Compound, System, Theory, Remark, Principal ¹³⁹La hyperfine value (smallest in size) [MHz], Principal ¹³⁹La hyperfine value (middle in size) [MHz], Principal ¹³⁹La hyperfine value (largest in size) [MHz]
A-lanthana, "N-Al pair (N(O)–Al(La)), charge +2, spin 1/2, on the O site with 4 La at a mean 2.39 Å, about C1 symmetry, nucleus: La with 7 O at 2.33 to 2.82 Å and 1 N at 2.88 Å, 2.88 Å from the atom with the most spin", DFT-HSE06, the isotropic part lacks core polarization, -8.62, -19.2, -23.6